Computed values

Calculations on a Si-on-Sb substitution (Si_{Sb}) (site 3 of 3) in Ga6AlAs4Sb3 in Cm (1 out of 9) with PBEsol yield a computed ε(lowest unoccupied) − ε(highest occupied) of 0.000 eV.

With HSE06, we obtain for a neutral Te-site vacancy (V_{Te}) (site 1 of 6) in WMo3S2Te6 in Cm (24-atom simulation cell) a computed ε(lowest unoccupied) − ε(highest occupied) of 0.000 eV.

Calculations on a neutral In vacancy (site 3 of 5) in In5Al2Sb7 in P1 (42-atom cell) with HISS (remark: doubtful: a hybrid seldom loses a moment, so this one has probably kept a false state from its start) yield a computed ε(lowest unoccupied) − ε(highest occupied) of 0.000 eV, a net μ_spin per cell of 0.000 Bohr magnetons and a largest on-site spin moment of 0.310 Bohr magnetons.

With LDA, we obtain for an I-on-Se substitution (I_{Se}) (site 1 of 2) in Mo2S3Se in R3m (1 out of 6) a computed ε(lowest unoccupied) − ε(highest occupied) of 0.000 eV.

With PBEsol+D3(BJ), we obtain for a neutral Cl-site vacancy (V_{Cl}) (site 2 of 3) in Hg2AsCl2 in C2/m (40-atom simulation cell) a computed ε(lowest unoccupied) − ε(highest occupied) of 0.000 eV.

With PBEsol, we obtain for a neutral S-site vacancy (V_{S}) (site 5 of 5) in Pb5Sn2S5Se2 in Cm (42-atom simulation cell) a computed ε(lowest unoccupied) − ε(highest occupied) of 0.000 eV.

With DD-RSH-CAM, we obtain for an Ag-on-Se substitution (Ag_{Se}) (site 1 of 2) in epsilon-indium(II) selenide (1 out of 16) a computed ε(lowest unoccupied) − ε(highest occupied) of 0.000 eV.

With r2SCAN, we obtain for an As-on-S substitution (As_{S}) (next to 4 Bi) in SrBi2S4 in Cmcm (dopant: As, 12.5%) a computed ε(lowest unoccupied) − ε(highest occupied) of 0.249 eV.

With DD-r2SCANH, we obtain for a neutral Li interstitial (Li_{i}) in SrBiO3 in R3 (30-atom simulation cell) a computed ε(lowest unoccupied) − ε(highest occupied) of 1.850 eV, a net μ_spin per cell of 1 Bohr magnetons and a largest on-site spin moment of 0.161 Bohr magnetons.

With DD-r2SCANH, we obtain for Ag substituting for Mg in MgC2 in P42/mnm (1 in 16) a computed ε(lowest unoccupied) − ε(highest occupied) of 2.627 eV, a net μ_spin per cell of 1 Bohr magnetons and a largest on-site spin moment of 0.431 Bohr magnetons.

With LDA, we obtain for a neutral Ga antisite on the Mg site (Ga_{Mg}) in MgGa2SnO6 in P-3m1 (40-atom simulation cell) a computed ε(lowest unoccupied) − ε(highest occupied) of 0.000 eV.

Calculations on Fe substituting for Si (site 3 of 3) in SrSiO3 in P-1 (1 in 6) with AM05+U yield a computed ε(lowest unoccupied) − ε(highest occupied) of 0.670 eV.

Calculations on a neutral Se vacancy in a sheet of Hf3S2SeTe3 (36-atom cell) with r2SCAN+D3(BJ) yield a computed ε(lowest unoccupied) − ε(highest occupied) of 0.000 eV.

Calculations on a Si-on-O substitution (Si_{O}) (4-fold site) in antiferrodistortive strontium titanium trioxide (1 out of 24) with r2SCAN+D3(BJ) yield a computed ε(lowest unoccupied) − ε(highest occupied) of 0.542 eV.

With PBEsol, we obtain for a Fe-on-Sn substitution (Fe_{Sn}) in stannic sulfide in Fd-3m (dopant: Fe, 25%) a computed ε(lowest unoccupied) − ε(highest occupied) of 0.000 eV.

With r2SCAN, we obtain for a neutral Cu interstitial in SrAuAs in P63/mmc (24-atom cell) a computed ε(lowest unoccupied) − ε(highest occupied) of 0.000 eV.